Computed values

NbTaNa2O6 (space group R-3) / DFT (PBEsol) / formation energy: -2.66 eV per atom